First-principles data

Task: estimate the HSE06-D3(BJ)//r²SCAN+rVV10 result for the etch step *In + *OH + HF(g) + HF(g) → *In-F + HF(g) + H2O(g) (HF turning OH into H2O, with a second HF as the proton's relay) on bixbyite-phase In2O3(111) after hydroxylation, with 3.4 μ-OH per nm² (in-plane cell area of 1.78 nm²) (remark: not checked against measurements; a barrierless path may exist; a higher saddle may lie on the way; the saddle covers only a later part of the step; the saddle may be that of another motion).
Answer: kinetic barrier from the starting point of the reaction pathway 0.09 eV and transition-state energy relative to the separated reactants -2.19 eV

Task: estimate the r²SCAN with HSE06 band edges result for a Na(Mg) center in ordered Mg0.25Zn0.75Se (space group P-43m) (atomically ordered alloy) (remark: a further charge may be stable; this method missed its lab check).
Answer: highest stable charge state 0.00 e and lowest stable charge state q -1 e

Task: estimate the HSE06 result for a Ru(Ga) center in wurtzite gallium mononitride (charge +2, spin 1/2, about Cs symmetry, nucleus: Ga with 4 N at 1.92 to 2.03 Å, 3.2 Å from the atom with the most spin, mean of 2 alike).
Answer: CQ(⁶⁹Ga) 27.8 MHz, quadrupolar asymmetry parameter ηQ 0.23, atomic spin population (Voronoi partitioning) 0.003 electrons, p-orbital spin population in the atom's PAW sphere 0.003 electrons and d contribution to the site's PAW-sphere spin magnetisation 0.001 electrons

Task: estimate the PBEsol result for the band of the symmetric W-C stretch of C bonded to O and three W (one mode per cell) at the reacting site after the step Mo(CO)6 → Mo(CO)5* + CO* on clean (110) surface of tungsten (simulation cell of 1.1 nm²) (remark: not checked against measurements; the product may have lower forms).
Answer: infrared intensity I⊥ (per cell, field perpendicular to the surface plane) 0.1 km/mol

Q: What does r²SCAN give for Ar interstitial migration in Mo3Al (space group Pm-3n) (Ar surrounded by 1 Al and 4 Mo at the rate-determining saddle point for three-dimensional diffusion)?
A: The q_Bader(Ar) is -0.60 e and the argon atomic volume V from Bader partitioning is 13.0 Å3.

Task: estimate the r²SCAN result for a Zn atom (neighbours O at 1.96, 1.98, 2.01 and 2.05 Å; nearest metal Ga at 2.71 Å; 6.53 Å from the defect) at an O vacancy holding one H (charge 0; as H on metal; the missing O was bonded to 2 Ga and 1 Zn; nearest metals Ga at 1.6 Å, Zn at 1.8 Å, Ga at 3.0 Å, Zn at 3.3 Å and Ga at 3.4 Å) in amorphous Ga-Zn oxide (Ga:Zn = 2:1) (remark: not checked against measurements; a learned potential made the glass; the isotropic part lacks core polarization; this form is never the stable one in HSE06).
Answer: isotropic part of the ⁶⁷Zn hyperfine interaction 5.1 MHz, ⁶⁷Zn hyperfine tensor eigenvalue closest to zero 4.6 MHz, principal ⁶⁷Zn hyperfine coupling constant of intermediate magnitude 5.3 MHz and principal value of A(⁶⁷Zn) with the largest magnitude 5.5 MHz

Task: estimate the r²SCAN result for an O atom (bonded to 1 Ga and 2 Zn; 3.31 Å from the defect) at interstitial H (charge +1; as a hydroxyl; nearest metals Zn at 2.5 Å, Ga at 2.5 Å, Zn at 2.5 Å, Zn at 2.6 Å and Ga at 2.8 Å) in non-crystalline Ga-Zn oxide of metal composition Ga:Zn = 1:1 (remark: such values missed their lab check; a learned potential made the glass; includes a lasting rearrangement of the glass).
Answer: nuclear quadrupole coupling constant C_Q of ¹⁷O 5.15 MHz and ηQ 0.62

Q: What does r²SCAN give for solute Ga atoms in V2N (divanadium nitride) (space group P-31m) (chemical-potential range limited by precipitation of the pure elements or by vacancies forming spontaneously, without other compounds as competing phases) (remark: not checked against measurements)?
A: The equilibrium interstitial diffusion activation energy Q in the V-rich limit, measured from its lowest-energy site is 4.13 eV and the equilibrium interstitial diffusion activation energy Q in the N-rich limit, measured from its lowest-energy site is 5.77 eV.

Task: estimate the collision-limit rate theory on PW6B95-D3(BJ)//ωB97X-D3(BJ) result for the protolytic elimination of HBr from ScHBr2 + H2 to form ScH2Br in the gas phase (remark: the same calculation in ωB97M-V missed its lab check on rates; no saddle was found, and the real rate may be far lower).
Answer: log10 rate constant (upper bound, cm3 molecule-1 s-1, 100 °C, high-P limit) -39.1, log10 rate constant (upper bound, cm3 molecule-1 s-1, 200 °C, high-P limit) -32.5, log10 rate constant (upper bound, cm3 molecule-1 s-1, 300 °C, high-P limit) -28.2 and log10 rate constant (upper bound, cm3 molecule-1 s-1, 400 °C, high-P limit) -25.2

Q: What does PBEsol on r²SCAN geometries give for Sb-for-W substitution in amorphous W36Si14N50 (unweighted average over sites) (remark: not checked against measurements; a learned potential made the glass; the glass settled further at some sites)?
A: The energy of substitution with Sb and W chemical potentials taken from the bulk elements is 2.07 eV.

Task: estimate the r²SCAN+rVV10 with HSE06 band edges result for a Si(Sb) center in BiSbTe3 (space group P2/m) (ordered alloy, elemental reference states for all atomic chemical potentials) (remark: an unsure finite-size correction; not checked against measurements).
Answer: ΔHf (EF = E_VBM + Eg/2) 0.81 eV and ground-state defect charge for EF − EV = Eg/2 -1 e

Q: What does HSE06 give for a Zn(Al)-Zn(Al) pair in wurtzite aluminium nitride (space group P63mc) (charge 0, spin 1, about Cs symmetry, nucleus: Al with 4 N at 1.87 to 1.90 Å, 1.87 Å from the atom with the most spin, mean of 2 alike) (remark: sensitive to the k-mesh; the isotropic part lacks core polarization)?
A: The aluminum-27 A-tensor principal value closest to zero is -12.1 MHz, the intermediate-magnitude principal value of the ²⁷Al hyperfine tensor is -13.6 MHz and the largest-magnitude principal value of the ²⁷Al hyperfine tensor is -13.8 MHz.

Task: estimate the PBEsol result for the P21/c monoclinic phase of Hf0.75Zr0.25O2 with Sc dopants at 12.5% of cation sites and charge-neutralizing O vacancies at 3.12% of sites (zero pressure, one Hf21Zr7Sc4O62 SQS) (remark: not checked against measurements).
Answer: relative energy with respect to the ferroelectric Pca2_1 phase -52.5 meV per formula unit

Task: estimate the rev-vdW-DF2//r²SCAN+rVV10 result for the reaction OH* + AcOH → OAc* + H2O (surface group's replacement) on α-cristobalite SiO2(101) with 4.9 single silanols per nm² (1.63 nm² cell) (remark: not checked against measurements).
Answer: E_act (adsorbed reactants → TS) 1.24 eV, transition-state energy relative to the separated reactants 0.33 eV and reverse barrier height measured from the adsorbed product state 0.73 eV

Q: What does r²SCAN + transition-state theory with a kT/h prefactor give for a Si dangling bond (backed by three Si, a centre of the Pb family) near the interface of SiO2 on pseudomorphic Si0.75Ge0.25(110) with the in-plane lattice constant of Si (0.9 Å into the Si0.75Ge0.25 from interface 1, total charge 0, reaction: Si• + H2S → Si-SH + H) (remark: one path at one site in one model; the bonds that change differ from those named; the released atom ends up bonded, not free; the products have a lower arrangement; not checked against measurements)?
A: The decadic logarithm of the ZPVE-corrected rate constant of the reverse reaction in s⁻¹ at 125 °C is 7.7 and the decadic logarithm of the ZPVE-corrected rate constant of the reverse reaction in s⁻¹ at 400 °C is 10.1.

Task: estimate the HSE06 result for Sc on Si's site in beta-Si3N4 (space group P63/m) (charge 0, spin 1/2, about Cs symmetry, nucleus: N with 3 Si at 1.75 to 1.77 Å, 2.83 Å from the atom with the most spin, mean of 2 alike).
Answer: p-orbital spin population in the atom's PAW sphere 0.079 electrons